First-principles data

hexagonal La$_2$O$_3$ (No. 164), Ni$_{La}$, charge -2, spin 1/2, about C1 symmetry, nucleus: Ni with 3 O at 1.94 to 2.10 Å and 2 La at 3.00 to 3.02 Å, part of the defect and with the most spin / hybrid DFT (HSE06) (remark: transition-metal guests' couplings missed their lab check; much of the isotropic part may be the PAW potential's error; the orbital term is left out, and may be large) / principal ⁶¹Ni hyperfine value (smallest in size) 15.6 MHz / principal ⁶¹Ni hyperfine value (middle in size) -54.3 MHz / principal ⁶¹Ni hyperfine value (largest in size) 208 MHz / core-polarization part of the isotropic ⁶¹Ni hyperfine coupling 90.0 MHz